Calculated properties

Task: estimate the r2SCAN result for NaBaBO3 in #12.
Answer: formation enthalpy -2.74 eV/atom